At the HSE06 level, ZrRhBi in F-43m shows an ε_inf of 16.1, a refraction index of 4.02, a n_max − n_min of 0.000, a below-bandgap Fresnel reflectance of 0.362 and an α_e of 13.1 Å³ per formula unit.